Calculated properties

tetragonal PbLa2Nb2O9 (space group I4/mmm, tetragonal) / MACE-MPA-0 (machine-learned potential) / volume: 14.6 Å³/atom
orthorhombic UCo2Ni2Pb (space group Imm2, orthorhombic) / DFT (PBEsol) / density: 13.38 g/cm³ / mean distance to the nearest neighbour: 2.574 Å / lattice constant a: 4.844 Å / lattice constant b: 4.992 Å / lattice constant c: 6.985 Å / mean distance from the Pb site to its 16 nearest neighbours: 2.919 Å
orthorhombic Mn3PtNi2 (space group Cmmm, orthorhombic) / DFT (PBEsol) (remark: not the ground state) / magnetic moment: 2.15 μB/atom
LaBiIn2O6 (space group Pmn21), -1% biaxial strain in the (010) plane / hybrid DFT (HSE06) / calculated band gap: 4.10 eV
NiTi (space group P31m), -2% uniaxial strain along [0001] / DFT (r2SCAN) (remark: doubtful: the average over energy may be far from the value at the Fermi level itself, and can even change the other way) / density of states within about 0.4 eV of the Fermi level: 0.937 states/eV per atom
cubic TaAgCu4 (space group F-43m, cubic), lattice parameters set to TaRhCu4 values / SevenNet-l3i5 (machine-learned potential) / shear modulus (Hill average): 59.83 GPa / Young's modulus (Hill average): 165.5 GPa / elastic constant C11: 294.8 GPa / elastic constant C12: 206.3 GPa / elastic constant C44: 73.19 GPa / Poisson's ratio (Hill average): 0.383
orthorhombic B6AlPSb6 (space group Imm2, orthorhombic) / hybrid DFT (HSE06) / electron effective mass: 0.32 m_e
monoclinic Cu3Ag3Sn2Sb2 (space group Pm, monoclinic) / hybrid DFT (HSE06) (remark: doubtful) / density of states within about 0.2 eV of the Fermi level: 0.337 states/eV per atom
monoclinic In5BP4Sb2 (space group Pm, monoclinic) / DFT (r2SCAN) / density: 5.120 g/cm³ / mean distance to the nearest neighbour: 2.420 Å / lattice constant a: 7.291 Å / lattice constant b: 4.157 Å / lattice constant c: 10.19 Å / β of the conventional cell: 90.60 °
hexagonal WSe2 (tungsten diselenide) (space group P-6m2, hexagonal), +1.5% isotropic strain within the (0001) plane / rev-vdW-DF2 / calculated smallest direct gap: 1.361 eV [experimental value: unstrained WSe2 (2H, P63/mmc): smallest direct gap = 1.71 eV (77 K, A exciton transition energy, exciton binding not added)]
tetragonal MgAc2O4 (space group I4/mmm, tetragonal) / DFT (r2SCAN) / calculated band gap: 2.97 eV
rhombohedral Ag2IrCl6 (space group R-3, rhombohedral) / r2SCAN+D3(BJ)-ATM / volume: 22.6 Å³/atom
rhombohedral Zr3MoC4 (space group R-3m, rhombohedral) / vdW-DF-cx / density of states within about 0.2 eV of the Fermi level: 0.258 states/eV per atom
MgCuO2 (space group I4mm) / rev-vdW-DF2 / volume: 13.4 Å³/atom
trigonal TaMo2Si2C5 (space group P3m1, trigonal) / DFT (r2SCAN) (remark: doubtful: two programs disagree under PBEsol) / extinction coefficient at 589 nm: 2.253
monoclinic Ba2PbWO6 (space group C2/m, monoclinic) / DD-RSH-CAM / calculated smallest direct gap: 3.383 eV